Calculated properties

According to LDA, a (010) film of BaIr2Sn2 (about 12 Å thick (on the ordered crystal's own axes), with Pb for the outermost Sn) has a density of states within about 0.2 eV of the Fermi energy of 0.605 states/eV per atom.